Crystal & Space group & Method & Result \\
\hline
BaSrNb$_{2}$O$_{6}$ & P4/mmm, #123 & DFT-r2SCAN & density 6.25 g/cm³; energy above competing phases 1 meV/atom; cohesive energy 6.48 eV/atom; states at Fermi level 0.25 per eV per atom \\
OsSbTe & P2$_{1}$/c, #14 & AMSET without the carriers' screening of phonons (r2SCAN's bands fitted to HSE06's, with spin-orbit coupling) & share of polar phonons in the pure crystal's scattering of electrons at 600 K 78 %; ratio of the best axis's peak power factor with electrons at 600 K by AMSET to the worst axis's at that doping 1.8; peak power factor with electrons at 600 K by AMSET along the best axis 29.2 μW/(cm K²); conductivity with 10¹⁹ electrons per cm³ at 600 K by AMSET 12 S/cm; mobility with 10¹⁹ electrons per cm³ at 600 K by AMSET 7 cm²/(V s) \\